First-principles data

Crystal	Space group	System	Functional	Remark	Ionization potential [eV]
(100) Cd5S2Se3 surface	I-4m2	film 6.3 angstroms in thickness	r2SCAN	-	5.90
(010) UAg2Tl2Se4 surface	C2/m	film 6.3 angstroms in thickness	r2SCAN	doubtful	5.14
(100) SnGe4Si surface	I-4m2	d_slab = 4.1 Å, hydrogen termination	HSE06	-	5.09
GeBiSbTe4	Pm	sheet, 2 layers thick	r2SCAN+rVV10	doubtful	5.32
HfSn2S2Se4	-	neutral S vacancy in a sheet, 27-site supercell	r2SCAN	doubtful	5.94
Pb3Sn2S2Se3	R3m	(11-20) surface, 4.2 Å film	PBEsol	-	4.68
(010) FrSeO2F surface	P21/m	film 13.2 angstroms in thickness	sX-LDA	-	7.60
(10-10) α-UO3 surface	P-3m1	film 13.0 angstroms in thickness	r2SCAN+D3(BJ)	-	7.65
(11-20) CdCo2F6 surface	P-31m	film 10.3 angstroms in thickness	HSE06	-	7.84
ThNiPb	F-43m	(110) surface, 9.3 Å film	PBEsol	-	3.48
(001) TiSe2 surface	Fd-3m	film 12.6 angstroms in thickness	HISS	-	5.99
(100) BiInSe3 surface	Pnma	film 9.8 angstroms in thickness	r2SCAN	-	6.28
(110) RbNbS3 surface	Cmc21	film 12.2 angstroms in thickness	r2SCAN	-	4.76
(11-20) Mg2STe surface	R3m	film 6.4 angstroms in thickness	r2SCAN+D4+SOC	-	5.72
Li2PdBr6	P-31m	sheet, 4 layers thick	rVV10	-	7.03
(010) PbCdOCl2 surface	P21/c	film 12.1 angstroms in thickness	HSEsol	-	7.88
(100) TlCu3Se2 surface	C2/m	film 13.8 angstroms in thickness	PBEsol	-	3.91
ScSb3Se4Te2	-	sheet	LAK	doubtful	5.78
(001) NaHF2 surface	Pnnm	film 8.6 angstroms in thickness	LDA	-	8.15
(10-10) Fr3OI surface	P63/mmc	film 7.0 angstroms in thickness	TM	-	3.14
RhPoBr	C2/m	sheet, 3 layers thick	r2SCAN+rVV10	-	5.03
(010) Hg3ZnS4 surface	Cm	film 6.1 angstroms in thickness	r2SCAN	-	5.90
(001) CaCu4P2 surface	P42/mnm	film 3.7 angstroms in thickness	PBEsol	-	4.11
HfTe	-	(11-20) film, ~7 Å thick, outermost Te replaced by Se	optB86b-vdW	-	3.79